DFT results

Calculations on Sc3Au3Sb4 (I-43d) (temperature: 300, bands: hse06, carriers: holes, doping: 19) with strained cells' levels (r2SCAN, without spin-orbit coupling) yield a deformation potential constant for holes of 0.6 eV.